First-principles data

At the r2SCAN ΔSCF level, an O atom (neighbours Zn at 1.98 Å (which has 4 O), In at 2.08 Å (5 O), In at 2.13 Å (5 O), In at 2.54 Å (4 O); 3.09 Å from the defect) at an O vacancy (charge 0; the missing O was bonded to 3 In; nearest metals In at 1.9 Å, In at 2.0 Å, In at 2.1 Å, Zn at 2.9 Å and Ga at 3.4 Å) in amorphous InGaZnO₄ quenched at 3 K/ps (remark: not checked against measurements; a learned potential made the glass) shows a XPS chemical shift ΔEb of the O 1s level relative to its mean in the defect-free film of -0.41 eV.